DFT results

At the RPBE//rev-vdW-DF2 level, AlF3 adsorbed on the Mo (111) facet (remark: the same calculation in rev-vdW-DF2 missed its lab check on binding energies) shows a harmonic free energy of adsorption at 10 Pa and 200 °C of -1.22 eV, a harmonic free energy of adsorption at 10 Pa and 300 °C of -0.97 eV and a harmonic free energy of adsorption at 10 Pa and 400 °C of -0.71 eV.